Simulation summary

formula; symmetry; system; theory; remark; result
Sn2Ge3SSe4; Cm, no. 8; +1% isotropic strain within the (001) plane; PET-OMat-S (machine-learned potential); -; volume 25.5 Å³/atom
iron(II) chromate; -; sheet; RPBE; -; work function 6.82 eV
CaGa2; P63/mmc; at 2 GPa; GGA-PBE; -; density of states within about 0.2 eV of the Fermi level 0.131 states/eV per atom
Hf2TiMoSi4; Pm; -; WC; doubtful: it includes the strain energy of another functional's geometry; formation energy -0.68 eV/atom
GeSi5N8; Pm, no. 6; -3% biaxial strain in (010), no Poisson relaxation; r²SCAN; -; "hole mass (harmonic mean over directions) 0.994 m_e; energy relative to the unstrained cell 39.02 meV/atom; mean in-plane stress, positive in tension -20.05 GPa"
Al3PAs2; Imm2, no. 44; -; PBE+D3; -; bulk modulus 75 GPa
CaMg2PBi; P3m1; +1.2% biaxial strain in the (11-20) plane; GW (G₀W₀@LDA); -; calculated smallest direct gap 0.889 eV
pyrochlore Lu2Zr2O7; Fd-3m, no. 227; -; GGA-PBEsol; -; bulk modulus 179 GPa